First-principles data

freestanding HfO2 membrane with (010) faces and 6 cation layers, derived from the monoclinic P21/c polymorph, with 1 × (O added as a peroxide) on each face per 26 Å² cell by r²SCAN on r²SCAN+rVV10 geometries (remark: not checked against measurements) -> surface energy γ (mean of both faces, relative to the crystal and free O2 at 0 K) 1.5 J/m2, ΔE vs. bulk m-phase (P21/c) and free O2 at 0 K 421.6 meV per cation, adsorption energy per O atom as peroxide, relative to the bare film and O2 (negative if favorable) -0.041 eV, absolute difference in E_vac between the top and bottom surfaces 0.00 eV
unsupported (001) nanosheet comprising 4 cationic layers of orthorhombic Pbcn-Hf0.5Zr0.5O2, indexed on a 5.0 × 5.7 × 5.2 Å cell, Hf and Zr in alternate planes, bare by HSE06 on r²SCAN+rVV10 geometries (remark: not checked against measurements) -> surface energy γ (mean of both faces) 1.6 J/m2, E_rel (reference: bulk monoclinic P21/c) 774.4 meV per cation, energy of the parent bulk crystal relative to the bulk monoclinic (P21/c) phase 84.5 meV per cation, absolute difference in E_vac between the top and bottom surfaces 0.00 eV
freestanding ZrO2 membrane with (111) faces and 4 cation layers, derived from the monoclinic P21/c polymorph, bare by one-shot HSE06 on r²SCAN+rVV10 orbitals and geometries (remark: not checked against measurements) -> surface energy γ (mean of both faces) 1.2 J/m2, E_rel (reference: bulk monoclinic P21/c) 480.8 meV per cation